Crystal	Space group	Functional	Formation energy from the elements [eV atom⁻¹]	observed
Gd2AsTe	No. 141	r2SCAN	-1.67	-
La2MgCo	No. 62	r2SCAN	0.04	-
UZr2TaN4	No. 160	r2SCAN	-1.66	-
CoH	No. 225	PBE	0.03	-
MnNbSbO6	No. 113	r2SCAN+U	-2.29	-
MnCl2	No. 12	PBE	-1.09	MnCl2 (CdI2 type): formation enthalpy = -481 kJ/mol
Mn3FeSe5	No. 119	r2SCAN	-0.68	-
CsPdF3	No. 140	r2SCAN	-2.08	-
Mn2TlAsTe	Cmcm	r2SCAN	-0.42	-
BaBe2N2	No. 139	r2SCAN+rVV10	-1.13	-
LiMg2Zr4Cu	No. 123	r2SCAN	-0.07	-
MgHfF6	Fm-3m	r2SCAN0	-4.11	-
RaSrAt4	No. 11	r2SCAN+rVV10	-1.69	-
Sr2TiTaO6	P-1	r2SCAN+U	-3.41	-
fluorite-type CoSi2	Fm-3m	r2SCAN	-0.40	formation enthalpy = -23.6 kcal/mol (CaF2 type, 298 K)
YbI2	No. 64	PBE	-1.52	-
Be2GeO4	No. 148	r2SCAN	-2.49	-
La2CdSnO6	No. 146	r2SCAN	-2.67	-
PbMnO3	No. 13	r2SCAN+rVV10	-1.66	-
LiHg2O2	No. 12	r2SCAN	-0.86	-
NaZr3Se6	No. 148	r2SCAN+rVV10	-1.58	-
La2BiH3	No. 12	HSE06	-0.87	-
ScNi3BeGa	No. 160	r2SCAN	-0.49	-
Ba3In2O4Te2	Amm2	r2SCAN+rVV10	-2.01	-
LiBF4	No. 121	r2SCAN	-3.15	LiBF4 (P3121): formation enthalpy = -1838.4 kJ/mol (298 K)
La3(CN2)4Br	No. 11	r2SCAN+rVV10	-1.08	-
PdTl4Pb3	No. 87	r2SCAN	-0.05	-
LiLuIn	No. 189	r2SCAN	-0.38	-
Chevrel-phase AgMo6S8	-	r2SCAN	-0.75	-
SiPN3	No. 33	r2SCAN+rVV10	-0.86	-
V7O5	No. 139	r2SCAN	-1.84	-
V4O3(PO4)2	No. 2	r2SCAN+rVV10	-2.63	-